Simulation summary

When Ba$_{2}$H$_{3}$NO$_{6}$ (P$\bar{6}$2m) (+3.6% biaxial strain in the (0001) plane) is calculated with GW (G0W0 from PBE), the calculated band gap is 6.17 eV.

We ran PET-OMAD-S+D3(BJ) (machine-learned potential) on HfSi7C8 (Pm) and found that its formation energy is -0.19 eV per atom.

We ran SCAN on Cs$_{2}$MnTe$_{2}$ (Ibam) (-1.5% uniaxial strain along [010]) and found that its largest spin moment on one atom is 4.397 μB.

We ran PBEsol on Pd2Co6GeSi7 (Pm) and found that its formation energy is -0.58 eV per atom.

When B2 PdAl (Pm-3m) is calculated with PBEsol, the density is 7.832 g/cm³, the mean distance to the nearest neighbour is 2.639 Å, the lattice constant a is 3.047 Å and the mean distance from the Pd site to its 8 nearest neighbours is 2.639 Å. In experiments on it, the density is 7.812 g/cm³ (cubic, phase stable above 1128 K, X-ray) and a = 3.046 Å (CsCl type (B2), high-temperature form, X-ray diffraction).

When RbLiTa2O6 (Fm-3m) is calculated with HSE06@PBE, the calculated band gap is 3.99 eV.

When LaAlO$_{3}$ (Imma) (+3.6% biaxial strain in the (001) plane) is calculated with GW (G0W0 from PBEsol), the calculated band gap is 5.17 eV. When unstrained LaAlO3 (amorphous) is measured, the band gap is 5.6 eV.

We ran PBEsol on LiC (Immm) (+1.5% biaxial strain in the (001) plane) and found that its energy relative to the unstrained cell is 1.366 meV/atom and its mean in-plane stress, positive in tension is 1.803 GPa.